Simulation summary

RPBE//rev-vdW-DF2 gives CH₂C(CH₂)CO on Ru(10-11) (remark: the same calculation in rev-vdW-DF2 missed its lab check) a formation energy (against CH4(g), H2O(g) and H2(g)) of 5.04 eV.